First-principles data

Within r2SCAN, Ti at an interstitial site in m-hafnia (charge +4, atom: Hf with 7 O at 1.96 to 2.38 Å and 1 Ti at 2.62 Å, 2.6 Å from the defect) is found to have a Bader charge of Hf (ground state) of 2.54 e and a change in the Bader charge of Hf (from the perfect crystal) of -0.11 e.
Within r²SCAN on r²SCAN+rVV10 geometries, a Hf atom (in C2H11AlHfN3; bonded to 3 N, and to 4 N of the surface) of the adsorbed product of the step Hf-N-H* + AlMe3 → Hf-N-AlMe2* + CH4 (earlier: HfCl4 binds at N-H and loses Cl as HCl, then NH3 replaces the grafted group's Cl with NH2, releasing HCl (three times)) on Si3N4(0001) (β phase, NH2: 6.0 nm⁻², NH: 6.0 nm⁻²) (coverage 0.67 per nm²) (remark: the product may have lower forms) is found to have a Bader charge of Hf (ground state) of 2.45 e, a Bader charge of Hf (with the core hole, counting its charge) of 2.49 e and an adsorbate's gain of Bader electrons with the core hole (which overstates the charge transfer) of 0.43.
Within r²SCAN on r²SCAN+rVV10 geometries, a Hf atom (in C6H18HfN3; bonded to 3 N, and to 2 O of the surface) of the adsorbed product of the step O-H* + Hf(NMe2)4 → O-Hf(NMe2)3* + HNMe2 on hydroxylated (0001) slab of wurtzite ZnO (bridging OH: 5.6 nm⁻²) (coverage 0.92 per nm²) (remark: the slab has an unscreened polarization field; the product may have lower forms) is found to have a Bader charge of Hf (ground state) of 2.44 e, a Bader charge of Hf (with the core hole, counting its charge) of 2.52 e and an adsorbate's gain of Bader electrons with the core hole (which overstates the charge transfer) of 0.44.
Within r2SCAN, a Hf atom (bonded to 5 O at 2.02 to 2.33 Å and 1 Al at 2.99 Å; 2.6 Å into the monoclinic HfO2(001) from the electrode's outer plane) in a stack of Ti3AlC(001)/monoclinic HfO2(001)/Ti3AlC(001) (remark: one small model of the interface; the stack's own moments are left out) is found to have a Bader charge of Hf (ground state) of 2.35 e and a gain of electrons on the atom with a core hole (in the bands within about 1 eV of the Fermi level) of 0.58.
Within r2SCAN, a Hf atom (bonded to 7 O at 2.04 to 2.19 Å; 4.9 Å into the orthorhombic Hf0.5Zr0.5O2 from the electrode's outer plane that the polarization points towards) in a stack of o-phase Hf0.5Zr0.5O2 MIM stack with TiN(111) as both electrodes (remark: one small model of the interface; the stack's own moments are left out) is found to have a Bader charge of Hf (ground state) of 2.71 e.
A Hf atom (in C11H24HfN3, which has no bond to the surface; bonded to 3 N and 5 C) of reacted HfCp(NMe2)3 (turned into C11H24HfN3 (with H from the slab, with no bond to the surface)) on Ru(0001)-(1×1)-H with H in all fcc hollows (coverage 0.99 per nm²) was studied in r²SCAN on r²SCAN+rVV10 geometries (remark: other products may be lower), where its Bader charge of Hf (ground state) equals 2.25 e.
Within r²SCAN on r²SCAN+rVV10 geometries, a Hf atom (bonded to 4 O, and to O of the surface) of intact adsorbed Hf(OMe)4 on amorphous SiO2 with 4.1 Si-CH3 per nm² (coverage 0.69 per nm²) (remark: one small patch, and a learned potential made the glass) is found to have a Bader charge of Hf (ground state) of 2.57 e, a Bader charge of Hf (with the core hole, counting its charge) of 2.71 e and an adsorbate's gain of Bader electrons with the core hole (which overstates the charge transfer) of 0.17.
Within r2SCAN, interstitial N in HfZrO4 [Pc] (polar orthorhombic phase, Hf and Zr in alternate (001) planes, charge -1, on the O site with 2 Zr at 2.04 to 2.16 Å and 1 Hf at 2.13 Å) is found to have a Bader charge of Hf (one atom 4.9 Å from the defect's centre) of 2.65 e.
Within r²SCAN on r²SCAN+rVV10 geometries, a Hf atom (in Cl2HHfO; bonded to O and 2 Cl, and to 3 O of the surface) of the adsorbed product of the step O-HfCl3* + H2O → O-HfCl2(OH)* + HCl (earlier: HfCl4 binds at O-H and loses Cl as HCl) on amorphous Ta2O5 surface at a coverage of 4.7 OH per nm² (coverage 0.79 per nm²) (remark: one small patch, and a learned potential made the glass; the surface is metastable, as it has a lower form; the product may have lower forms) is found to have a Bader charge of Hf (ground state) of 2.58 e, a Bader charge of Hf (with the core hole, counting its charge) of 2.67 e and an adsorbate's gain of Bader electrons with the core hole (which overstates the charge transfer) of 0.39.
Within r²SCAN on r²SCAN+rVV10 geometries, a Hf atom (bonded to 4 F, and to 2 O of the surface) of intact adsorbed HfF4 on Mo(110), with half a layer of O in threefold hollows (2×1) (coverage 0.89 per nm²) is found to have a Bader charge of Hf (ground state) of 2.74 e, a Bader charge of Hf (with the core hole, counting its charge) of 2.83 e and an adsorbate's gain of Bader electrons with the core hole (which overstates the charge transfer) of 0.65.
A Hf atom (in C9H24HfN3; bonded to 3 N, and to 2 N of the surface) of the adsorbed product of the step N-H* + Hf(NEtMe)4 → N-Hf(NEtMe)3* + HNEtMe on dimerized Si(100) (2×1) fully covered by NH2/H pairs, one per dimer, with the NH2 groups in line along one side of the row (coverage 0.85 per nm²) was studied in r²SCAN on r²SCAN+rVV10 geometries (remark: the product may have lower forms; less sure, as electrons probably drifted into a level that the hole pulls down), where its Bader charge of Hf (with the core hole, counting its charge) equals 2.38 e and its adsorbate's gain of Bader electrons with the core hole (which overstates the charge transfer) equals 0.32.
A Hf atom (bonded to 7 O at 2.01 to 2.81 Å; 3.1 Å into the monoclinic HfO2(010) from the electrode's outer plane) in a stack of (010)-oriented monoclinic HfO2 between two (001)-oriented TiN electrodes with O added at an areal density of 7.5 nm⁻² was studied in r2SCAN (remark: one small model of the interface), where its Bader charge of Hf (ground state) equals 2.71 e and its gain of electrons on the atom with a core hole (in the bands within about 1 eV of the Fermi level) equals 0.11.
Within r2SCAN, hafnium on the titanium sublattice at the γ_us configuration for (110) slip by 1/2[1-10] in TiN (titanium nitride) [Fm-3m] is found to have a Bader charge of Hf (on the site nearest the fault plane) of 2.07 e, a distance from Hf to its nearest atom (on the site nearest the fault plane) of 2.055 Å, a Bader charge of Hf (far from the fault) of 2.19 e, a distance from Hf to its nearest atom (far from the fault) of 2.152 Å and a relaxation volume (far from the fault) of 5.1 Å³.
Within r²SCAN on r²SCAN+rVV10 geometries, a Hf atom (in Cl3Hf; bonded to 3 Cl, and to O of the surface) of the adsorbed product of the step O-H* + HfCl4 → O-HfCl3* + HCl on Si0.5Ge0.5(100), with OH on each dimer's Si and H on its Ge, on alternate sides of the row (coverage 0.82 per nm²) (remark: one random arrangement of the alloy; the product may have lower forms; less sure, as electrons probably drifted into a level that the hole pulls down) is found to have a Bader charge of Hf (with the core hole, counting its charge) of 2.36 e and an adsorbate's gain of Bader electrons with the core hole (which overstates the charge transfer) of 0.48.
A Hf atom (bonded to 1 N at 1.96 Å and 5 O at 2.09 to 2.36 Å; bonded to the added N; 3.6 Å into the amorphous HfO2 from the electrode's outer plane) at N on O's site (2.0 Å into the amorphous HfO2 from the electrode's outer plane) in a stack of a-HfO2/a-SiO2 between TiN(001) electrodes with 1.7 extra O atoms per nm² was studied in r2SCAN (remark: one small model of the interface), where its Bader charge of Hf (ground state) equals 2.61 e.
Within r²SCAN+rVV10, isolated Hf atom on defective free-standing ML InSe (one V_Se, upper face) (where it lands from above) (remark: the atom pulls one of the sheet's from its place) is found to have a Bader charge of Hf of 1.34 e, a Hirshfeld moment of Hf of 0.00 μB, a net spin moment of 0 μB, a shortest Hf-Se distance of 2.65 Å and a shortest Hf-In distance of 2.82 Å.
single Hf atom on freestanding 1H-WSe2 monolayer with one Se vacancy in the top Se layer (where it lands from above) was studied in r²SCAN+rVV10, where its Bader charge of Hf equals 1.24 e, its Hirshfeld moment of Hf equals 0.00 μB, its net spin moment equals 0 μB and its shortest Hf-W distance equals 2.70 Å.
A Hf atom (bonded to 4 I, and to 4 W of the surface) of intact adsorbed HfI4 on adsorbate-free W(110) (coverage 0.88 per nm²) was studied in r²SCAN on r²SCAN+rVV10 geometries (remark: partly dissociated, with a bond stretched by over 18%), where its Bader charge of Hf (ground state) equals 1.36 e, its Bader charge of Hf (with the core hole, counting its charge) equals 0.81 e and its adsorbate's gain of Bader electrons with the core hole (which overstates the charge transfer) equals 1.37.
Within r2SCAN, a Sb-on-Hf substitution in hafnon (hafnium silicate) (charge +1, atom: Hf with 8 O at 2.10 to 2.31 Å, 3.6 Å from the defect) is found to have a Bader charge of Hf (ground state) of 2.74 e and a change in the Bader charge of Hf (from the perfect crystal) of 0.00 e.